First-principles data

ScZrIrAg (F-43m), neutral Sc-on-Ag antisite defect, 32-atom cell, from the pure elements | mBEEF | ΔEf: 0.93 eV
Sc2Pd2Ga (Immm) | r²SCAN+SOC | N(E) within ~0.2 eV of EF: 0.591 states/eV per atom
WRu3(100) slab (I4/mmm), 3.8 Å film | HSE06 hybrid DFT | WF: 4.46 eV
VRh5, (010) film, about 11 Å thick, with Ru for the outermost Rh | optB88-vdW | WF: 5.03 eV
BaCu2GaS4 (I-42m), neutral C interstitial, 32-atom cell | optPBE-vdW | N(E) within ~0.4 eV of EF: 0.335 states/eV per atom
MnRhTe (F-43m) | DFT (PBEsol) | magnetization M: 1.33 μB/atom
MgPt7 (Fm-3m), Cu atom occupying a Pt lattice site (next to 12 Pt), 1 in 28 | DFT-LDA (remark: doubtful: it includes the strain energy of another functional's geometry) | substitution energy: 0.13 eV
Cu6ZnO8 (Fm-3m), Mn substituting for Zn, 1 in 4 | HSE06 hybrid DFT | maximum local spin moment: 3.878 Bohr magnetons
Cs4CdZnPb2 (C2/m) | HSE06 hybrid DFT | computed largest spacing between adjacent energy levels near the Fermi level: 0.678 eV | computed energy gap between occupied and unoccupied states: 0.678 eV
Ti2Co2NiSi4 (P-3m1) | DFT (PBEsol) | compression modulus: 172 GPa
IrPt8 (I4/mmm) | PET-OMat-S (machine-learned potential) | volume per atom: 15.5 Å³ per atom
Cd7Se6Te (R3m), Ag atom occupying a Cd lattice site (site 5 of 7), 1 in 21 | HSE06 hybrid DFT | computed energy gap between occupied and unoccupied states: 0.000 eV
In2Sn2BiSb (P-4m2) | WC (remark: doubtful) | N(E) within ~0.4 eV of EF: 0.319 states/eV per atom
Ta2Se (P4/nmm), Cd substituting for Ta (13-fold site), 1 in 16 | r²SCAN+rVV10 | N(E) within ~0.4 eV of EF: 0.419 states/eV per atom
AlB2-type HfB2 (P6/mmm), Te substituting for B, 1 in 16 | HSE06 hybrid DFT | substitution energy: 10.31 eV
Ag2HgO4 (I41/a), neutral Ag-site vacancy, 28-atom cell | DFT (PBEsol) | total spin magnetic moment of the cell: 3 Bohr magnetons | maximum local spin moment: 0.432 Bohr magnetons